{"compound": "CoPt2Ni3", "space_group": "Cm", "system": "(010) surface, 5.3 Å film", "method": "r2SCAN+rVV10", "density of states within about 0.2 eV of the Fermi level [states/eV per atom]": 0.821, "spin polarisation near the Fermi level [%]": -51.80, "largest spin moment on one atom [μB]": 2.231}
{"compound": "TaNi5", "space_group": "Cmmm, orthorhombic", "system": "substitutional hafnium on the tantalum site, 1-in-6 replacement", "method": "WC", "density of states within about 0.4 eV of the Fermi level [states/eV per atom]": 0.938}
{"compound": "Ti2ZnAl(110) slab", "space_group": "P4/mmm, tetragonal", "system": "t_film = 3.9 Å", "method": "HSE06 hybrid DFT", "work function [eV]": 3.9}
{"compound": "Mn2RuSn(110) slab", "space_group": "F-43m, cubic", "system": "t_film = 4.3 Å", "method": "PBEsol+DMFT", "largest lasting moment of a d shell in the paramagnet [μB]": 3.791, "largest instantaneous moment of a d shell [μB]": 3.906}
{"compound": "ordered Cd0.4Zn0.6S0.6Se0.4(11-20) slab", "space_group": "R3m, rhombohedral", "system": "t_film = 8.0 Å", "method": "DFT-LDA", "ionization potential [eV]": 5.9}
{"compound": "Ga4Al2N3P3", "space_group": "P2", "system": "neutral N vacancy (next to 2 Al and 2 Ga), 24-atom cell, from the pure elements", "method": "DFT (PBEsol)", "formation energy [eV]": 2.4}
{"compound": "Sr3SSe2(010) slab", "space_group": "Immm, orthorhombic", "system": "t_film = 6.1 Å", "method": "rSCAN", "ionization potential [eV]": 4.8}
{"compound": "ordered Sr0.25Ca0.75Zn2", "space_group": "Cm, monoclinic", "system": "neutral nitrogen at an interstitial site, 36-atom host supercell", "method": "r2SCAN+SOC", "density of states within about 0.4 eV of the Fermi level [states/eV per atom]": 0.458}
{"compound": "Nb2RhAu2(110) slab", "space_group": "Immm, orthorhombic", "system": "t_film = 9.3 Å", "method": "r2SCAN+SOC", "density of states within about 0.2 eV of the Fermi level [states/eV per atom]": 0.818}
{"compound": "TaNbMo2C2", "space_group": "P3m1", "system": "neutral Mo vacancy (site 2 of 2), 24-atom cell, from the pure elements", "method": "PET-OMAD-S (machine-learned potential)", "formation energy [eV]": 4.0}
{"compound": "HfZrCN(11-20) slab", "space_group": "P3m1, trigonal", "system": "t_film = 8.0 Å", "method": "HSE06 hybrid DFT", "calculated band gap [eV]": 0.0}
{"compound": "ordered Cd0.75Zn0.25S0.75Se0.25(010) slab", "space_group": "Cm, monoclinic", "system": "t_film = 6.1 Å", "method": "DFT (PBEsol)", "calculated smallest direct gap [eV]": 2.064}
{"compound": "Ti6In2Se", "space_group": "Fm-3m, cubic", "method": "r2SCAN+SOC", "volume [Å³ per atom]": 19}
{"compound": "YRh2PdGa4(11-20) slab", "space_group": "R-3m, rhombohedral", "system": "t_film = 8.4 Å", "method": "HSE06 hybrid DFT", "work function [eV]": 4.4}
{"compound": "ordered CaPd2P0.5As1.5", "space_group": "P-4m2, tetragonal", "system": "neutral boron at an interstitial site, 40-atom host supercell", "method": "DFT (PBEsol)", "density of states within about 0.4 eV of the Fermi level [states/eV per atom]": 0.360}
{"compound": "Zr4C3P", "space_group": "R-3m, rhombohedral", "system": "neutral nitrogen at an interstitial site, 32-atom supercell, referenced to the pure elements", "method": "DFT (PBEsol)", "formation energy [eV]": 1.7}